Simulation summary

## IrHCl₄ (space group C2/c), Mössbauer hyperfine parameters of 193Ir
r2SCAN+rVV10 results
Ir Mössbauer shift δ (w.r.t. Ir metal): -1.78 mm/s

## Sc3Ir4P4 (space group Immm), 193Ir Mössbauer spectrum
r2SCAN results
Ir Mössbauer shift δ (w.r.t. Ir metal): -0.69 mm/s

## Mg3IrIn (space group P21/m), 193Ir Mössbauer spectrum
r2SCAN results
Ir Mössbauer shift δ (w.r.t. Ir metal): 0.03 mm/s

## UIrSi3 (space group I4mm), 193Ir Mössbauer spectrum
r2SCAN results
Ir Mössbauer shift δ (w.r.t. Ir metal): 0.74 mm/s

## NiRu₂IrAl₄ (space group R3̄m), Mössbauer hyperfine parameters of 193Ir
r2SCAN results
Ir Mössbauer shift δ (w.r.t. Ir metal): -0.26 mm/s

## Mg₃TiIr₄ (space group P4/mmm), Mössbauer hyperfine parameters of 193Ir
r2SCAN results
Ir Mössbauer shift δ (w.r.t. Ir metal): 0.22 mm/s

## Zr₂IrPt₅ (space group Pbam), Mössbauer hyperfine parameters of 193Ir
r2SCAN results
Ir Mössbauer shift δ (w.r.t. Ir metal): -0.10 mm/s

## K₃IrO₅ (space group P3₁21), Mössbauer hyperfine parameters of 193Ir
r2SCAN results
Ir Mössbauer shift δ (w.r.t. Ir metal): 2.03 mm/s

## La₄IrSn₈ (space group Pmm2), Mössbauer hyperfine parameters of 193Ir
r2SCAN results
Ir Mössbauer shift δ (w.r.t. Ir metal): -0.35 mm/s

## Y₃RhIrPtZn₃ (space group P6̄), Mössbauer hyperfine parameters of 193Ir
r2SCAN results
Ir Mössbauer shift δ (w.r.t. Ir metal): 2.12 mm/s

## MgIrZn₂ (space group Fm3̄m), Mössbauer hyperfine parameters of 193Ir
r2SCAN results
Ir Mössbauer shift δ (w.r.t. Ir metal): 0.20 mm/s
quadrupolar splitting for Ir: 0.00 mm/s

## SnIrO₄ (space group Cmmm), Mössbauer hyperfine parameters of 193Ir
r2SCAN results
Ir Mössbauer shift δ (w.r.t. Ir metal): -1.02 mm/s

## Sm₅Ir₂ (space group C2/c), Mössbauer hyperfine parameters of 193Ir
r2SCAN results
Ir Mössbauer shift δ (w.r.t. Ir metal): 2.66 mm/s

## Y₂IrGa (space group P2₁/m), Mössbauer hyperfine parameters of 193Ir
r2SCAN results
Ir Mössbauer shift δ (w.r.t. Ir metal): 1.79 mm/s

## Y₄IrSi₃ (space group Pmm2), Mössbauer hyperfine parameters of 193Ir
r2SCAN results
Ir Mössbauer shift δ (w.r.t. Ir metal): 1.66 mm/s

## Fe₂Ni₂Ir (space group C2/m), Mössbauer hyperfine parameters of 193Ir
r2SCAN results
Ir Mössbauer shift δ (w.r.t. Ir metal): 0.76 mm/s

## MgZrIrPt (space group I4̄m2), Mössbauer hyperfine parameters of 193Ir
r2SCAN results
Ir Mössbauer shift δ (w.r.t. Ir metal): 0.73 mm/s

## Y₃Ir₂PtIn₂Sn (space group Amm2), Mössbauer hyperfine parameters of 193Ir
r2SCAN results
Ir Mössbauer shift δ (w.r.t. Ir metal): 1.05 mm/s

## MgZrIrPd (space group F4̄3m), Mössbauer hyperfine parameters of 193Ir
r2SCAN results
Ir Mössbauer shift δ (w.r.t. Ir metal): 1.51 mm/s
quadrupolar splitting for Ir: 0.00 mm/s

## SrIrVO₆ (space group C2), Mössbauer hyperfine parameters of 193Ir
r2SCAN results
Ir Mössbauer shift δ (w.r.t. Ir metal): -0.02 mm/s

## IrZn4 (space group I4/m), 193Ir Mössbauer spectrum
r2SCAN results
Ir Mössbauer shift δ (w.r.t. Ir metal): -0.64 mm/s

## Ti₃Ir₂Pd (space group P4/mmm), Mössbauer hyperfine parameters of 193Ir
r2SCAN results
Ir Mössbauer shift δ (w.r.t. Ir metal): 1.40 mm/s

## Rh₄Ir₂Pt₃ (space group C2/m), Mössbauer hyperfine parameters of 193Ir
r2SCAN results
Ir Mössbauer shift δ (w.r.t. Ir metal): 0.07 mm/s

## Li₃Mg₂IrO₆ (space group C2/m), Mössbauer hyperfine parameters of 193Ir
r2SCAN results
Ir Mössbauer shift δ (w.r.t. Ir metal): -0.01 mm/s

## MgFeIrO₆ (space group P3̄1c), Mössbauer hyperfine parameters of 193Ir
r2SCAN results
Ir Mössbauer shift δ (w.r.t. Ir metal): 1.38 mm/s

## CaHfIr₂Al (space group I4̄m2), Mössbauer hyperfine parameters of 193Ir
r2SCAN results
Ir Mössbauer shift δ (w.r.t. Ir metal): 2.17 mm/s

## EuIrGe3 (space group I4mm), 193Ir Mössbauer spectrum
r2SCAN results
Ir Mössbauer shift δ (w.r.t. Ir metal): 0.20 mm/s

## IrPdSb (space group P21/m), 193Ir Mössbauer spectrum
r2SCAN results
Ir Mössbauer shift δ (w.r.t. Ir metal): -1.34 mm/s

## Rb2KIrH6 (space group Fm-3m), 193Ir Mössbauer spectrum
r2SCAN results
Ir Mössbauer shift δ (w.r.t. Ir metal): -0.03 mm/s
quadrupolar splitting for Ir: 0.00 mm/s

## IrGa (space group C2/m), Mössbauer hyperfine parameters of 193Ir
r2SCAN results
Ir Mössbauer shift δ (w.r.t. Ir metal): -1.05 mm/s

## SrIrSi (space group Cmce), Mössbauer hyperfine parameters of 193Ir
r2SCAN results
Ir Mössbauer shift δ (w.r.t. Ir metal): 0.88 mm/s

## Ir₃Se₈ (space group R3̄), Mössbauer hyperfine parameters of 193Ir
r2SCAN results
Ir Mössbauer shift δ (w.r.t. Ir metal): -0.88 mm/s